{"compound": "ordered IrAl0.75Ga0.25", "space_group": "Im-3m", "method": "PBEsol", "volume [Å³ per atom]": 13.5}
{"compound": "(110)-oriented cubic SnTe surface", "system": "11.3 Å thick film", "method": "LDA", "remark": "doubtful: it includes the strain energy of another functional's geometry", "specific surface energy [J/m2]": 0.47}
{"compound": "ordered Al0.5Ga0.5N", "space_group": "P3m1", "system": "point defect H(i)^{0}, supercell size: 36 atoms", "method": "r2SCAN", "remark": "doubtful", "total magnetization of the cell [μ_B]": 1}
{"compound": "LaB4C2", "space_group": "Amm2", "system": "neutral B vacancy (8-fold site), 28-atom cell, from the pure elements", "method": "vdW-DF-C09", "remark": "doubtful: it includes the strain energy of another functional's geometry", "formation enthalpy [eV]": 0.49}
{"compound": "(001)-oriented Zn2C surface", "space_group": "P4_2/mnm", "system": "6.6 Å thick film", "method": "r2SCAN", "specific surface energy [J/m2]": 1.37}
{"compound": "ScAlCl6", "space_group": "R-3", "method": "PW91", "hole effective mass (harmonic mean over directions) [m₀]": 0.865}
{"compound": "tetrataenite (NiFe)", "system": "(101) face, 4.1 Å thick film", "method": "SevenNet-0 (machine-learned potential)", "specific surface energy [J/m2]": 1.74}
{"compound": "Hf3WO8", "space_group": "Cmmm", "method": "MACE-MPA-0 (machine-learned potential)", "volume [Å³ per atom]": 12.7}
{"compound": "chalcopyrite CuGaSe2", "space_group": "I-42d", "system": "neutral Ga vacancy, 32-atom cell, from the pure elements", "method": "PBE", "formation enthalpy [eV]": 2.26}
{"compound": "AgHF2", "space_group": "R-3m", "system": "(11-20) surface, 3.7 Å film", "method": "PBEsol", "film thickness (nucleus to nucleus) [Å]": 1.937, "shortest nearest-neighbor distance [Å]": 1.145}
{"compound": "KLaTi2O6", "space_group": "I-42m", "method": "PBEsol", "remark": "without LO-TO splitting", "highest Γ-point phonon frequency [cm^-1]": 801}
{"compound": "NiAs-type AlP", "space_group": "P6_3/mmc", "system": "point defect C(P), -0.5% biaxial strain in the (0001) plane, 1/36 doping", "method": "PBEsol", "a-axis length [Å]": 3.552, "lattice constant c [Å]": 5.740, "doped-site bond distance d_avg, averaged over the 6 nearest neighbours [Å]": 2.199, "volume change per atom [%]": -0.572}
{"compound": "Li2VCoP2", "space_group": "P-4m2", "method": "r2SCAN", "average DOS within approximately ±0.4 eV of the Fermi level [states/eV per atom]": 0.445, "spin polarization ratio near the Fermi energy [%]": -2.44, "maximum local spin moment [μ_B]": 1.238}
{"compound": "WVS4", "system": "isolated sheet", "method": "PBEsol", "a-axis length [Å]": 3.143, "unit-cell parameter b [Å]": 5.456, "vertical height h between the lowest and highest atoms [Å]": 3.044}
{"compound": "ordered Sn0.5Ge0.25Si0.25", "space_group": "P3m1", "system": "point defect V(Si)^{0} (next to 1 Ge and 3 Sn), supercell size: 32 atoms", "method": "LAK", "average DOS within approximately ±0.4 eV of the Fermi level [states/eV per atom]": 0.182}
{"compound": "TiVSi4", "space_group": "F222", "system": "(110) surface, 6.1 Å film", "method": "PBE", "specific surface energy [J/m2]": 2.36}